According to HSE06 hybrid DFT, the Cu$_{i}$-Sn$_{Hf}$ complex in m-hafnium oxide (remark: some electrons of Sn_Hf–Cu_i(-3) may be the host's own; the host may rearrange around Sn_Hf–Cu_i(-3)) has a metastable E(2-/3-) - E$_{VBM}$ of 5.02 eV and a metastable E$_{CBM}$ - E(2-/3-) of 0.67 eV.